crystal & symmetry & system & functional & remark & result \\
\hline
Mg$_2$CdO$_3$ (magnesium cadmium oxide) & P$\bar{3}$m1, no. 164 & Al at the Mg position & HSE06 & further charges may be stable & (+/0) charge transition level above the VBM 3.62 eV; (+/0) charge transition level below the CBM 0.03 eV \\
tetragonal silicon disulfide & I$\bar{4}$2d, no. 122 & B at the Si position & HSE06 & further charges may be stable & (+/−) charge transition level above the VBM 1.00 eV; (+/−) charge transition level below the CBM 3.20 eV \\
PtS2 & R-3m & Br on S's site & HSE06 & - & (+/0) charge transition level above the VBM 1.18 eV; (+/0) charge transition level below the CBM 0.58 eV; (0/−) charge transition level above the VBM 1.72 eV; (0/−) charge transition level below the CBM 0.04 eV \\
CsTbZnSe$_3$ (cesium terbium zinc selenide) & Cmcm, no. 63 & Fe at the Zn position & DD-RSH-CAM & 4f levels left out & (+/0) charge transition level above the VBM 0.95 eV; (+/0) charge transition level below the CBM 2.63 eV; (0/−) charge transition level above the VBM 3.45 eV; (0/−) charge transition level below the CBM 0.13 eV \\
zinc metagermanate ilmenite & - & Ge self-interstitial & HSE06 & further charges may be stable & (4+/2+) charge transition level above the VBM 3.11 eV; (4+/2+) charge transition level below the CBM 1.31 eV; (2+/0) charge transition level above the VBM 4.33 eV; (2+/0) charge transition level below the CBM 0.09 eV \\
Ag2GaAlTe4 & I-4 & Si on Ga's site & DD-RSH-CAM & further charges may be stable & (+/−) charge transition level above the VBM 1.45 eV; (+/−) charge transition level below the CBM 0.52 eV \\
α-quartz-type boron arsenate & - & antisite B on the As sublattice & HSE06 & - & (−/2−) charge transition level above the VBM 3.21 eV; (−/2−) charge transition level below the CBM 3.36 eV \\
Te$_2$O$_3$F$_2$ & P$\bar{1}$, no. 2 & O vacancy defect, atomic position 2i: 0.39, 0.15, 0.07 & HSE06 & further charges may be stable & (2+/0) charge transition level above the VBM 2.32 eV; (2+/0) charge transition level below the CBM 2.34 eV; (0/2−) charge transition level above the VBM 3.39 eV; (0/2−) charge transition level below the CBM 1.27 eV \\
Sc$_6$TeO$_{12}$ & R$\bar{3}$, no. 148 & antisite Sc on the Te sublattice & r2SCAN with HSE06 band edges & - & (2−/3−) charge transition level above the VBM 1.49 eV; (2−/3−) charge transition level below the CBM 3.92 eV \\
Ag2In2SeS3 & C2 & In on Ag's site & HSE06 & further charges may be stable & (2+/+) charge transition level above the VBM 1.27 eV; (2+/+) charge transition level below the CBM 0.07 eV; (+/0) charge transition level above the VBM 1.33 eV; (+/0) charge transition level below the CBM 0.02 eV \\
Mg2HgCdS4 & I-42m & Li on Hg's site & r2SCAN with HSE06 band edges & - & (0/−) charge transition level above the VBM 0.59 eV; (0/−) charge transition level below the CBM 1.99 eV \\
Sr2GaTaO6 & I4/m & Ho on Sr's site & r2SCAN with HSE06 band edges & further charges may be stable; 4f levels left out & (+/0) charge transition level above the VBM 4.68 eV; (+/0) charge transition level below the CBM 0.98 eV \\
molybdenum(VI) oxide (MoO$_3$) & P6$_3$/m, no. 176 & N at the O position, Wyckoff site 6h, x = 0.5, y = 0.42, z = 0.25 & HSE06 & - & (3+/2+) charge transition level above the VBM 0.64 eV; (3+/2+) charge transition level below the CBM 3.68 eV; (2+/+) charge transition level above the VBM 1.50 eV; (2+/+) charge transition level below the CBM 2.82 eV; (+/−) charge transition level above the VBM 2.32 eV; (+/−) charge transition level below the CBM 2.00 eV \\
MgZrN$_2$ (magnesium zirconium nitride) & I4$_1$/amd, no. 141 & N vacancy defect & DD-RSH-CAM & further charges may be stable & (3+/2+) charge transition level above the VBM 0.86 eV; (3+/2+) charge transition level below the CBM 0.88 eV; (2+/+) charge transition level above the VBM 1.54 eV; (2+/+) charge transition level below the CBM 0.21 eV; (+/0) charge transition level above the VBM 1.75 eV; (+/0) charge transition level below the CBM 0.00 eV \\
ordered Ga$_{0.5}$Al$_{0.5}$P & I$\bar{4}$2d, no. 122 & antisite P on the Al sublattice & HSE06 & - & (2+/+) charge transition level above the VBM 1.21 eV; (2+/+) charge transition level below the CBM 1.07 eV; (+/0) charge transition level above the VBM 1.57 eV; (+/0) charge transition level below the CBM 0.72 eV; (0/−) charge transition level above the VBM 2.07 eV; (0/−) charge transition level below the CBM 0.21 eV \\
cubic antiperovskite K$_3$OI & - & O self-interstitial & r2SCAN+rVV10 with HSE06 band edges & further charges may be stable & (0/−) charge transition level above the VBM 1.84 eV; (0/−) charge transition level below the CBM 0.53 eV; (−/2−) charge transition level above the VBM 2.11 eV; (−/2−) charge transition level below the CBM 0.26 eV \\